DFT results

Within DFT (r2SCAN), an O vacancy (charge +1; the missing O was bonded to 2 Ga and 1 Zn; nearest metals Ga at 1.8 Å, Zn at 2.0 Å, Ga at 2.7 Å, Ga at 3.2 Å and Ga at 3.7 Å) in amorphous GaZnO_x (Ga/Zn = 5/1) (remark: not checked against measurements; a learned potential made the glass; this form is never the stable one in HSE06) is found to have an rms EPR linewidth ΔB_rms (whole pattern, In, Ga and H hyperfine structure) of 104.1 mT, a standard deviation of the full EPR spectrum due to In, Ga and H hyperfine splittings excluding the largest-contributing nucleus of 2.9 mT and a spin participation ratio (as a fraction of a cell of about 170 atoms) of 0.030.

Within DFT (r2SCAN), an O vacancy holding one H (charge 0; as H on metal; the missing O was bonded to 3 In; nearest metals In at 2.1 Å, In at 2.1 Å, In at 2.2 Å, Zn at 2.9 Å and Ga at 3.5 Å) in a-InGaZnO₄ cooled at a rate of 3 × 10¹² K/s (remark: not checked against measurements; a learned potential made the glass; it may ionize in a larger cell; this form is never the stable one in HSE06) is found to have an rms EPR linewidth ΔB_rms (whole pattern, In, Ga and H hyperfine structure) of 159.9 mT, a standard deviation of the full EPR spectrum due to In, Ga and H hyperfine splittings excluding the largest-contributing nucleus of 108.5 mT and a spin participation ratio (as a fraction of a cell of about 170 atoms) of 0.092.

Within HSE06 on r²SCAN geometries, an O vacancy (charge +1; the missing O was bonded to 3 Ga; nearest metals Ga at 1.6 Å, Ga at 1.9 Å, Ga at 2.2 Å, Zn at 3.4 Å and Ga at 3.5 Å) in amorphous GaZnO_x (Ga/Zn = 2/1) (remark: not checked against measurements; a learned potential made the glass; this form is never the stable one in HSE06) is found to have an rms EPR linewidth ΔB_rms (whole pattern, In, Ga and H hyperfine structure) of 53.1 mT, a standard deviation of the full EPR spectrum due to In, Ga and H hyperfine splittings excluding the largest-contributing nucleus of 9.7 mT and a spin participation ratio (as a fraction of a cell of about 170 atoms) of 0.044.

Within LAK on r²SCAN geometries, an O vacancy (charge +1; the missing O was bonded to 1 In and 2 Zn; nearest metals Zn at 1.6 Å, Zn at 1.7 Å, Zn at 2.7 Å, In at 3.0 Å and In at 3.1 Å) in amorphous In-Ga-Zn oxide (In:Ga:Zn = 1:1:4) (remark: not checked against measurements; a learned potential made the glass; it may ionize in a larger cell; this form is never the stable one in HSE06) is found to have an rms EPR linewidth ΔB_rms (whole pattern, In, Ga and H hyperfine structure) of 6.8 mT, a standard deviation of the full EPR spectrum due to In, Ga and H hyperfine splittings excluding the largest-contributing nucleus of 4.8 mT and a spin participation ratio (as a fraction of a cell of about 160 atoms) of 0.055.

An O vacancy (charge +1; the missing O was bonded to 2 In and 2 Zn; nearest metals In at 1.9 Å, In at 2.3 Å, Zn at 2.3 Å, Zn at 2.4 Å and Zn at 3.4 Å) in amorphous InGaZnO_x (In/Ga/Zn molar ratio 1/3/2) was studied in LAK on r²SCAN geometries (remark: not checked against measurements; a learned potential made the glass; this form is never the stable one in HSE06), where its rms EPR linewidth ΔB_rms (whole pattern, In, Ga and H hyperfine structure) equals 378.6 mT, its standard deviation of the full EPR spectrum due to In, Ga and H hyperfine splittings excluding the largest-contributing nucleus equals 44.4 mT and its spin participation ratio (as a fraction of a cell of about 170 atoms) equals 0.049.

Interstitial H (charge 0; as H on metal; nearest metals Zn at 1.7 Å, In at 2.1 Å, In at 2.4 Å, In at 3.0 Å and In at 3.3 Å) in amorphous InZnO_x (In/Zn = 1/1) was studied in HSE06 on r²SCAN geometries (remark: not checked against measurements; a learned potential made the glass; the structure isn't a minimum in HSE06; this form is never the stable one in HSE06), where its rms EPR linewidth ΔB_rms (whole pattern, In, Ga and H hyperfine structure) equals 26.4 mT, its standard deviation of the full EPR spectrum due to In, Ga and H hyperfine splittings excluding the largest-contributing nucleus equals 17.6 mT and its spin participation ratio (as a fraction of a cell of about 160 atoms) equals 0.042.

Interstitial H (charge 0; as H on metal; nearest metals Zn at 1.8 Å, Zn at 1.9 Å, Zn at 2.2 Å, Zn at 2.6 Å and Zn at 2.8 Å) in amorphous GaZnO_x (Ga/Zn = 1/1) was studied in DFT (r2SCAN) (remark: not checked against measurements; a learned potential made the glass; the structure isn't a minimum in HSE06; this form is never the stable one in HSE06), where its rms EPR linewidth ΔB_rms (whole pattern, In, Ga and H hyperfine structure) equals 12.9 mT, its standard deviation of the full EPR spectrum due to In, Ga and H hyperfine splittings excluding the largest-contributing nucleus equals 0.9 mT and its spin participation ratio (as a fraction of a cell of about 160 atoms) equals 0.056.

Interstitial H (charge 0; as H on metal; nearest metals Zn at 1.7 Å, In at 2.5 Å, Ga at 2.6 Å, In at 2.7 Å and In at 2.7 Å) in amorphous InGaZnO_x (In/Ga/Zn molar ratio 2/1/1) was studied in DFT (r2SCAN) (remark: not checked against measurements; a learned potential made the glass; this form is never the stable one in HSE06), where its rms EPR linewidth ΔB_rms (whole pattern, In, Ga and H hyperfine structure) equals 20.3 mT, its standard deviation of the full EPR spectrum due to In, Ga and H hyperfine splittings excluding the largest-contributing nucleus equals 13.7 mT and its spin participation ratio (as a fraction of a cell of about 170 atoms) equals 0.037.